Simulation summary

formula	space group	case	functional	result
Hf<sub>4</sub>S<sub>4</sub>Te<sub>3</sub>Se	-	2D form	DFT (PBEsol)	mean NN distance 2.618 Å; thickness d from the bottommost to the topmost atom 3.253 Å; lattice parameter a 7.413 Å; avg. distance from Se to its 3 NNs 2.658 Å; avg. distance from Te to its 3 NNs 2.880 Å
BaPb<sub>3</sub>	R-3m	(0001) surface, d<sub>slab</sub> = 5.7 Å	DFT (PBEsol)	mean NN distance 3.302 Å; distance between the top and bottom atomic planes of the slab 3.581 Å; shortest nearest-neighbor distance 3.180 Å